Simulation summary

low-density amorphous InGaZnO4 (5.24 g/cm³), O atom (bonded to 2 In and 2 Zn; 3.98 Å from the defect) at an O vacancy (charge 0; the missing O was bonded to 1 In, 2 Ga and 1 Zn; nearest metals Zn at 1.7 Å, Ga at 1.8 Å, Ga at 1.9 Å, In at 2.5 Å and Zn at 3.7 Å) by r2SCAN (remark: such values missed their lab check; a learned potential made the glass) => quadrupole coupling C_Q of ¹⁷O 2.61 MHz, field-gradient asymmetry η 0.83